formula & space group & method & remark & magnetic moment [μB/atom] \\
\hline
SbP4 & C2/m & r2SCAN+rVV10 & - & 0.0 \\
ZnSO4 & Cmcm & HSE06 hybrid DFT & - & 0.0 \\
SnICl & Pmmn & rev-vdW-DF2 & - & 0.0 \\
δ-Ni2Al3 & P-3m1 & r2SCAN meta-GGA & - & 0.0 \\
RbMgSiTe3 & C2/m & r2SCAN+rVV10 & - & 0.0 \\
SbAs3O6 & P2_12_12_1 & GGA-PBEsol & - & 0.0 \\
LiBa2BiSe & P6_3/mmc & r2SCAN+rVV10 & - & 0.0 \\
Ni3Be2 & I4/mmm & r2SCAN meta-GGA & the magnetic order is undecided & 0.1 \\
Zr3Pd3Sb4 & I-43d & r2SCAN meta-GGA & - & 0.0 \\
Ti4Sn11WO32 & Fmm2 & r2SCANh & - & 0.0 \\
TiTaBi & P4/nmm & r2SCAN meta-GGA & - & 0.0 \\
Gd2MgGeO6 & P2_1/c & r2SCAN meta-GGA & - & 0.0 \\
LaCeN3 & Cmcm & r2SCAN meta-GGA & - & 0.0 \\
Zr3GeO8 & I-42m & GGA-PBEsol & - & 0.0 \\
Ta6Ni9Pt2CuCd2 & P4mm & r2SCAN meta-GGA & - & 0.0 \\
K5As4 & C2/m & r2SCAN+rVV10 & - & 0.0 \\
LaBiO2Se & I4_1/amd & r2SCAN meta-GGA & - & 0.0 \\
TiNbN2 & I4_1/amd & r2SCAN meta-GGA & - & 0.0 \\
HfSe & I4_1md & r2SCAN+rVV10 & - & 0.0 \\
Hf4Ge2Si4SbTe & Amm2 & GGA-PBEsol & - & 0.0 \\
orthorhombic ZnSnN2 & Pna21 & GGA-PBEsol & - & 0.0 \\
Ni7In4 & P6_3/mmc & r2SCAN meta-GGA & - & 0.0 \\
GaZr4N4 & P4mm & r2SCAN meta-GGA & - & 0.0 \\
YbMg2N2 & P-3m1 & r2SCAN meta-GGA & - & 0.0 \\
CrTaO4 & P2/c & r2SCAN meta-GGA & - & 0.0 \\
Sn2(BF4)F3 & Pnma & r2SCAN meta-GGA & - & 0.0 \\
ScTi2Ni4Pd5 & P4/mmm & r2SCAN meta-GGA & - & 0.0 \\
NaCuSe & Pnma & r2SCAN meta-GGA & - & 0.0 \\
kusachiite (Bi2CuO4) & - & r2SCAN meta-GGA & - & 0.0 \\
LiSr7Cu16O24 & Pmm2 & r2SCAN+U & - & 0.0 \\
La4NiCd & F-43m & r2SCAN meta-GGA & - & 0.0 \\
NaMg2Zr2TaN6 & Fddd & r2SCAN meta-GGA & - & 0.0 \\